{"compound": "Sr₂MnRePb₄", "space_group": "I4̄m2", "method": "PET-OMat-S (machine-learned potential)", "remark": "doubtful: it relaxed to a cell whose proportions differ from the given one's by over 8%", "lowest optical phonon at the zone centre (negative if imaginary) [cm⁻¹]": -55.48}
{"compound": "LaAlInN₃", "space_group": "P3m1", "method": "GGA-PBEsol", "lowest optical phonon at the zone centre (negative if imaginary) [cm⁻¹]": 62.23}
{"compound": "ordered NaBr₀.₇₅Cl₀.₂₅", "space_group": "Pm3̄m", "system": "at the lattice parameters of Ag₄Br₃Cl", "method": "PET-MAD-S 1.6 (machine-learned potential)", "lowest optical phonon at the zone centre (negative if imaginary) [cm⁻¹]": 58.19}
{"compound": "Sn3Ge", "space_group": "P-4m2", "system": "-2.4% biaxial strain in the (001) plane", "method": "PW91", "lowest optical phonon at the zone centre (negative if imaginary) [cm⁻¹]": 40.26}
{"compound": "CuPt-ordered GaAlAs2", "space_group": "R3m", "system": "at 1.5 GPa", "method": "LDA", "lowest optical phonon at the zone centre (negative if imaginary) [cm⁻¹]": 63.09}
{"compound": "ordered W₀.₅Mo₀.₅O₂", "space_group": "P6̄m2", "system": "-1% strain applied along the [11̄00] axis", "method": "PBE+D3(BJ)", "lowest optical phonon at the zone centre (negative if imaginary) [cm⁻¹]": 23.79}
{"compound": "FeSi-type ruthenium monosilicide", "space_group": "P2₁3", "system": "at p = 3 GPa", "method": "GGA-PBEsol", "lowest optical phonon at the zone centre (negative if imaginary) [cm⁻¹]": 165.9}
{"compound": "ordered Si₀.₅Ge₀.₅", "space_group": "Pmma", "method": "r²SCAN", "lowest optical phonon at the zone centre (negative if imaginary) [cm⁻¹]": 108.3}